1. Si(111):H (1 H per top Si), etch step (*Si)SiI3 → *SiI + SiI2(g) (SiI2 leaving), 1.15 nm² cell: transition-state theory on r2SCAN+rVV10 (remark: this method missed its lab check on barriers) log10(k/s⁻¹) for barrier crossing at 25 °C -12.2, log10(k/s⁻¹) for barrier crossing at 250 °C -1.4, log10(k/s⁻¹) for barrier crossing at 600 °C 4.4
2. OH-covered a-SiO2 with 4.1 OH nm⁻², reaction O-H* + (O)2Si(OEt)2* → (O)3Si(OEt)* + EtOH (later ligand exchange; following O-H* + Si(OEt)4 → O-Si(OEt)3* + EtOH and then O-H* + O-Si(OEt)3* → (O)2Si(OEt)2* + EtOH; the grafted Si is bonded to two O of the surface), 1.45 nm² cell: transition-state theory on rev-vdW-DF2//r2SCAN+rVV10 (remark: r2SCAN+rVV10 missed its lab check on barriers; may be largely strain; one patch of a glass that a learned potential made) log10 of the rate constant in s⁻¹ at 100 °C -10.3, log10 of the rate constant in s⁻¹ at 200 °C -5.5, log10 of the rate constant in s⁻¹ at 300 °C -2.3, log10 of the rate constant in s⁻¹ at 400 °C -0.1
3. bare β-Si3N4(10-10), etch step HBr(g) → Br (on 1 Si) + H (on 1 N) (HBr splitting its H-Br bond, starting over Si and N), 1.32 nm² cell: transition-state theory on r2SCAN+rVV10 (remark: not checked against measurements) log₁₀[k(25 °C)/s⁻¹] for reaction from the adsorbed complex 8.7, log₁₀[k(250 °C)/s⁻¹] for reaction from the adsorbed complex 10.3, log₁₀[k(600 °C)/s⁻¹] for reaction from the adsorbed complex 11.1
4. otherwise H-covered Si(001)-2×1, reaction SiHCl3(g) → SiHCl2* + Cl* (dissociative adsorption; SiHCl2 goes to the Ge atom and Cl to the Si atom) at neighbouring atoms of two dimers in one row (bare Si and bare Ge), 2.36 nm² cell: transition-state theory on r2SCAN+rVV10 (remark: this method missed its lab check on barriers) lg(k/s⁻¹), adsorbed state → TS, at 800 °C 10.8, lg(k/s⁻¹), adsorbed state → TS, at 1000 °C 11.0
5. otherwise H-terminated 4H-SiC(000-1) with bilayer steps, reaction Br* + H* → HBr(g) (recombinative desorption) at two neighbouring atoms of a step's edge (Si-Br and Si-H), 2.62 nm² cell: transition-state theory on HSE06-D3(BJ)//r2SCAN+rVV10 (remark: r2SCAN+rVV10 missed its lab check on barriers; a spin crossing wasn't calculated; the products lie above the transition state; the saddle may be that of another motion) log10 of the rate constant in s⁻¹ at 1100 °C 0.4, log10 of the rate constant in s⁻¹ at 1350 °C 2.7, log10 of the rate constant in s⁻¹ at 1600 °C 4.4
6. fluorinated α-Al2O3(0001), with 15.3 F per nm², ligand transfer F* + Al(CH3)3 → CH3* + AlF(CH3)2, which hands CH3 to a top Al atom (originally bonded to 3 O and 3 F), 1.37 nm² cell: transition-state theory on HSE06-D3(BJ)//r2SCAN+rVV10 (remark: r2SCAN+rVV10 missed its lab check on barriers; a surface atom is also pulled from its site; the products lie above the transition state) log10 of the rate coefficient in s⁻¹ for crossing the activation barrier from the adsorbed state, 150 °C -5.0, log10 of the rate coefficient in s⁻¹ for crossing the activation barrier from the adsorbed state, 250 °C -1.5, log10 of the rate coefficient in s⁻¹ for crossing the activation barrier from the adsorbed state, 350 °C 0.8
7. Mo(110) with its terrace covered by 3.6 F per nm², etch step *MoF + *F → MoF2(g) (the Mo is an adatom, and takes F from the terrace), 1.12 nm² cell: transition-state theory on RPBE//r2SCAN+rVV10 (remark: not checked against measurements; a higher saddle may lie on the way; the products lie above the transition state) log10 of the rate constant for crossing the barrier (in s⁻¹) at 25 °C -2.0, log10 of the rate constant for crossing the barrier (in s⁻¹) at 250 °C 4.1, log10 of the rate constant for crossing the barrier (in s⁻¹) at 600 °C 7.4
8. otherwise clean GaAs(111)A-2×2, reaction C2H5* → H* + C2H4(g) (β-hydride elimination; the group's β H atom goes to a surface Ga atom that is two bonds from its site) at two bonded surface atoms (Ga-C2H5 and bare As), 1.66 nm² cell: transition-state theory on HSE06-D3(BJ)//r2SCAN+rVV10 (remark: not checked against measurements) log10 of the rate constant in s⁻¹ at 400 °C -0.2, log10 of the rate constant in s⁻¹ at 550 °C 2.2, log10 of the rate constant in s⁻¹ at 700 °C 3.9
9. hydrogen-terminated AlN(000-1) surface, reaction H* + H* → H2(g) (recombinative desorption) at two neighbouring top atoms (N-H and N-H), H on three top atoms in four, 1.00 nm² cell: transition-state theory on HSE06-D3(BJ)//r2SCAN+rVV10 (remark: r2SCAN+rVV10 missed its lab check on barriers; a spin crossing wasn't calculated; its electronic state is in doubt; the path was followed in a higher electronic state) log10 of the rate constant in s⁻¹ at 1100 °C -5.5, log10 of the rate constant in s⁻¹ at 1350 °C -2.3, log10 of the rate constant in s⁻¹ at 1600 °C 0.0
10. Ge(111):H (1 H per top Ge), etch step (*Ge)3Ge(OH) + HF(g) → (*Ge)2GeF(OH) + *GeH (HF breaking the Ge-Ge back bond), 1.25 nm² cell: transition-state theory on r2SCAN+rVV10 (remark: this method missed its lab check on barriers) log₁₀[k(25 °C)/s⁻¹] for reaction from the adsorbed complex -20.8, log₁₀[k(250 °C)/s⁻¹] for reaction from the adsorbed complex -6.5, log₁₀[k(600 °C)/s⁻¹] for reaction from the adsorbed complex 1.2
11. H-passivated In0.25Ga0.75N(0001), except at the reaction site, reaction NH2* + H* → NH3(g) (recombinative desorption) at two neighbouring top atoms (Ga-NH2 and Ga-H), H on three top atoms in four, 1.11 nm² cell: transition-state theory on HSE06-D3(BJ)//r2SCAN+rVV10 (remark: r2SCAN+rVV10 missed its lab check on barriers; one random arrangement of the alloy; the products lie above the transition state) log10 of the rate constant in s⁻¹ at 700 °C 5.8, log10 of the rate constant in s⁻¹ at 900 °C 7.0, log10 of the rate constant in s⁻¹ at 1100 °C 7.9
12. otherwise clean Si(001)-2×1, with one Sn atom in the nearest like top site that isn't bonded to the site, reaction H* + H* → H2(g) (recombinative desorption) at the two atoms of one dimer (Si-H and Si-H), 2.36 nm² cell: transition-state theory on rev-vdW-DF2//r2SCAN+rVV10 (remark: r2SCAN+rVV10 missed its lab check on barriers) log10 of the rate constant in s⁻¹ at 400 °C -3.2, log10 of the rate constant in s⁻¹ at 600 °C 0.6, log10 of the rate constant in s⁻¹ at 800 °C 3.0, log10 of the rate constant in s⁻¹ at 1000 °C 4.7
13. GaN (11-20) surface, otherwise clean, reaction CH3* + H* → CH4(g) (recombinative desorption) at two bonded surface atoms (Ga-CH3 and N-H), 1.14 nm² cell: transition-state theory on ωB97M-V//r2SCAN+rVV10 (remark: r2SCAN+rVV10 missed its lab check on barriers) log10 of the rate constant in s⁻¹ at 700 °C 1.8, log10 of the rate constant in s⁻¹ at 900 °C 3.7, log10 of the rate constant in s⁻¹ at 1100 °C 5.0
14. hydroxylated (010) surface of β-Ga2O3 with terminal and bridging OH densities of 5.8 and 5.8 nm⁻², respectively, reaction O-GaMe2* + N2O → O-GaMe(OMe)* + N2 (oxidant's insertion; following O-H* + GaMe3 → O-GaMe2* + CH4; the grafted Ga is bonded to one O and one OH of the surface), 1.37 nm² cell: transition-state theory on HSE06-D3(BJ)//r2SCAN+rVV10 (remark: not checked against measurements) lg(k/s⁻¹), adsorbed state → TS, at 300 °C -7.7, lg(k/s⁻¹), adsorbed state → TS, at 400 °C -4.6
15. clean Si(001)-(2×1) with one subsurface Sb atom just below the reaction site, reaction SiH2Cl2(g) → SiHCl2* + H* (dissociative adsorption) at the two atoms of one dimer (bare Si and bare Si), 2.36 nm² cell: transition-state theory on rev-vdW-DF2//r2SCAN+rVV10 (remark: r2SCAN+rVV10 missed its lab check on barriers) lg(k/s⁻¹), adsorbed state → TS, at 800 °C 10.8
16. β-ZrF4(100), ligand transfer F* + SiCl(CH3)3 → Cl* + SiF(CH3)3, which hands Cl to a top Zr atom (originally bonded to 6 F), 1.54 nm² cell: transition-state theory on r2SCAN+rVV10 (remark: this method missed its lab check on barriers; a lower path may exist) log10 of the rate coefficient in s⁻¹ for crossing the activation barrier from the adsorbed state, 150 °C 0.8, log10 of the rate coefficient in s⁻¹ for crossing the activation barrier from the adsorbed state, 250 °C 3.0, log10 of the rate coefficient in s⁻¹ for crossing the activation barrier from the adsorbed state, 350 °C 4.6